Computed values

CBr$_{2}$S$_{4}$ (Pna2$_{1}$) by DFT-r2SCAN -> calculated lowest direct bandgap 2.163 eV
CrPt$_{2}$In (P4/mmm), (001) biaxial strain, ε = -2.4% by DFT-HSE06 (remark: doubtful: the run may have ended in a false, metastable or unconverged electronic or spin state) -> maximum atom-resolved spin moment 3.785 μB
PtCoGa (C2/m) by DFT (LDA) -> total magnetic moment per atom 0.33 μ_B/atom
VPt$_{4}$Se$_{8}$Te$_{2}$ (P3m1) by rVV10 -> total magnetic moment per atom 0.10 μ_B/atom